First-principles data

Crystal & Case & Theory & Reacting Hf-S distance at the transition state [Å] & Reacting Hf-Cl distance at the transition state [Å] & Reacting Cl-W distance at the transition state [Å] \\
\hline
bare W(110) & reaction [C2H5S]* + HfCl4 → Cl* + [C2H5S]HfCl3* at a full inhibitor layer of ethanethiol (bound by EtSH → C2H5S* + ½ H2; 6.1 per nm²), less one molecule per cell,, 1.48 nm² cell & r2SCAN+rVV10 & 3.82 & 2.96 & 3.91 \\